TiMo2Cu [F-43m] / EAM (force field) (remark: without LO-TO splitting) / highest phonon wavenumber at q = 0 (without LO–TO splitting) 264 cm⁻¹
LaPt4Al3 [R-3m] / r²SCAN / density of states N(E) averaged over approximately EF ± 0.2 eV 0.255 states/eV per atom
HgZn2SeTe2 [P2] / HISS / volume 25.6 Å3/atom
LiLu2O3H [Immm] / DD-PBE0+SOC / calculated energy gap 3.78 eV
LuAgSeTe [R-3m] / r²SCAN / electron effective mass m* 0.49 m_e
PbCd2S3 [Imm2] / HISS / calculated energy gap 2.68 eV
WNi2Al [P63/mmc] / PBEsol / E_form -0.18 eV atom⁻¹
RhAl3 [Pm-3m] / r²SCAN / volume 14.2 Å3/atom
ordered MgTe0.25Se0.75 [Pm-3m], (111) in-plane biaxial strain of -2% / r²SCAN / calculated energy gap 1.77 eV
Ti3VCN [Imm2] / r²SCAN / ρ(300 K) 58.4 μΩ·cm
Rb2MgZnF6 [Fm-3m] / WC / E_form -3.06 eV atom⁻¹
Ga6Se5S [P3m1], P = 6 GPa / r²SCAN+D3(BJ) / lattice constant a 3.629 Å / lattice parameter c 22.29 Å / crystal density 5.523 g/cc / mean NN distance 2.378 Å / shortest Se nearest-neighbour distance 2.400 Å / d_max from Se to its first coordination shell 2.404 Å
As4Te4SeS [P2/m] / rVV10 / min. optical phonon freq. at Γ (imag. as negative) -32.12 cm⁻¹
BaLuPd2Ga2 [P-3m1] / HSE06 / min. optical phonon freq. at Γ (imag. as negative) 52.51 cm⁻¹
Ba2GeSe4 [Ama2], (001) in-plane biaxial strain of -1.6% / HISS / calculated Eg (direct) 3.175 eV
ordered PbSe0.25Te0.75 [Cmmm] / HSE06 / min. optical phonon freq. at Γ (imag. as negative) -28.56 cm⁻¹
Zr2NbPd [P4/mmm] / PBEsol / volume 18.7 Å3/atom
ZrTi2N3 [P-6m2] / PET-OMAD-S (machine-learned potential) / volume 10.1 Å3/atom
CsRbH4N2 [Pm], (001) in-plane biaxial strain of -3% / LAK / calculated energy gap 2.48 eV
TiZrTaS6 [P3m1] / BEEF-vdW (remark: doubtful: it relaxed to a cell whose proportions differ from the given one's by over 8%) / E_form -1.32 eV atom⁻¹
TiNb2Au9 [P-3m1] / r²SCAN+D3(BJ)-ATM / calculated energy gap 0.00 eV
In3Ga3As2Sb4 [P3m1], at the lattice parameters of In3Al3As2Sb4 / PBEsol (remark: without LO-TO splitting) / highest phonon wavenumber at q = 0 (without LO–TO splitting) 239 cm⁻¹
ordered Mg0.75Zn0.25O [P3m1], (0001) in-plane biaxial strain of -0.75% / r²SCAN / average κL at 300 K 43.62 W/(m·K) / lattice thermal conductivity perpendicular to the c axis at 300 K 54.02 W/(m·K) / c-axis κ_lat at 300 K 22.82 W/(m·K) / average lattice thermal conductivity of the isotopically pure crystal at 300 K 47.65 W/(m·K)
In2GaAlP4 [Pm], uniaxially strained by -3% along [010] / GFN1-xTB (tight binding) (remark: without LO-TO splitting) / highest phonon wavenumber at q = 0 (without LO–TO splitting) 384 cm⁻¹